Computed values

We ran DFT-r2SCAN on HgZr4N3 (01-15) (space group R3m) and found that its surface energy γ is 1.8 J/m².
When In2SnTe (211) (space group I-42d) is calculated with DFT-r2SCAN, the surface energy γ is 0.4 J/m².